Q: What does r2SCAN+rVV10 give for triclinic ZnIn<sub>2</sub>SnCl<sub>6</sub> (space group P1, No. 1)?
A: The electron mass (at 11° from [101]) is 1.5 m_e, the electron mass (at 14° from [10−1]) is 1.8 m_e and the electron mass (at 17° from the normal to the ac plane) is 2.8 m_e.

Q: What does r2SCAN+U+rVV10 give for NaHg2MnCl8 (space group P-1)?
A: The formation energy is -1.12 eV/atom.

Task: estimate the r2SCAN+rVV10 result for monoclinic TlMn<sub>2</sub>Se<sub>4</sub> (space group P2/m, No. 10).
Answer: theoretical band gap with spin-orbit coupling 0.00 eV

Task: estimate the r²SCAN result for tetragonal Pd<sub>8</sub>Te (space group I4/mmm, No. 139).
Answer: plasma frequency 4.30 eV, rms Fermi velocity 3.30 ×10⁵ m/s, resistivity times mean free path 10.4 ×10⁻¹⁶ Ω m², lowest plasma frequency 4.15 eV, highest plasma frequency 4.60 eV and resistivity times mean free path along best axis 9.37 ×10⁻¹⁶ Ω m²

Q: What does r²SCAN give for monoclinic La<sub>3</sub>Co<sub>3</sub>Sb (space group P2<sub>1</sub>/m, No. 11)?
A: The formation energy is -0.37 eV/atom.

Task: estimate the r²SCAN result for tetragonal Ti<sub>4</sub>NbRh<sub>5</sub> (space group P4/mmm, No. 123).
Answer: nearest neighbours (Ti–Rh) 2.60 Å and nearest neighbours (Nb–Rh) 2.87 Å

Q: What does r²SCAN give for tetragonal ScHfP<sub>2</sub> (space group I4<sub>1</sub>/amd, No. 141)?
A: The elastic constant (C11) is 305 GPa, the elastic constant (C12) is 40.8 GPa, the elastic constant (C13) is 40.7 GPa, the elastic constant (C33) is 290 GPa, the elastic constant (C44) is 61.7 GPa and the elastic constant (C66) is 64.3 GPa.

Task: estimate the r2SCAN+rVV10 result for tetragonal Fr<sub>2</sub>EuBr<sub>4</sub> (space group I4/mmm, No. 139).
Answer: electrons per atom (filled shells, Eu 5d) 1.2, electrons per atom (filled shells, Eu 4f) 7.0, band centre from the valence band top (filled shells, Eu 4f) -0.09 eV, electrons per atom (filled shells, Br 4p) 5.6 and band centre from the valence band top (filled shells, Br 4p) -4.52 eV

Q: What does r2SCAN+rVV10 give for monoclinic Cs<sub>2</sub>Ce<sub>2</sub>MgSe<sub>6</sub> (space group C2/m, No. 12)?
A: The electron density of states mass is 27 m_e, the effective density of conduction states at 300 K is 3.5e+21 per cm³, the distance to the next conduction band is 0.00 eV, the hole mass is 2.8 m_e, the hole density of states mass is 7.4 m_e and the effective density of valence states at 300 K is 5.1e+20 per cm³.

Q: What does r2SCAN+U give for tetragonal Li<sub>2</sub>NpCl<sub>6</sub> (space group P4<sub>2</sub>/mnm, No. 136)?
A: The sizes of spin moments (with spin-orbit coupling, Np) is 2.73 μB.

Q: What does r²SCAN give for monoclinic K<sub>4</sub>IrO<sub>4</sub> (space group C2/m, No. 12)?
A: The sizes of spin moments (with spin-orbit coupling, Ir) is 1.12 μB and the sizes of spin moments (with spin-orbit coupling, O) is 0.26 μB.

Task: estimate the r²SCAN result for tetragonal LaRuAl<sub>4</sub>Ge<sub>2</sub> (space group P4/mmm, No. 123).
Answer: unscreened plasma energy of free electrons 3.09 eV, least unscreened plasma energy over polarisations 2.28 eV, lowest plasmon 15.48 eV, sunlight absorbed by an opaque piece 43 %, daylight through a 10 nm film 21 % and width of hyperbolic range 0.00 eV

Task: estimate the r2SCAN+U+rVV10 result for trigonal CsMnRhCl<sub>6</sub> (space group P312, No. 149).
Answer: hole mass (in the ab plane) 11 m_e and hole mass (along c) 22 m_e

Q: What does r²SCAN give for Cu2ZnSnSe4 (space group I-42m)?
A: The sunlight absorbed by an opaque piece is 72 %, the daylight through a 10 nm film is 61 %, the width of hyperbolic range is 0.00 eV and the mean interband ε2 from 800 to 2500 nm is 5.3.

Q: What does r²SCAN give for orthorhombic VIr (space group Cmcm, No. 63)?
A: The plasma frequency is 1.81 eV, the rms Fermi velocity is 2.39 ×10⁵ m/s, the resistivity times mean free path is 45.7 ×10⁻¹⁶ Ω m², the lowest plasma frequency is 1.46 eV, the highest plasma frequency is 2.29 eV and the resistivity times mean free path along best axis is 29.4 ×10⁻¹⁶ Ω m².

Q: What does r²SCAN give for rhombohedral KY(SO<sub>4</sub>)<sub>2</sub> (space group R-3, No. 148)?
A: The formation energy is -2.25 eV/atom.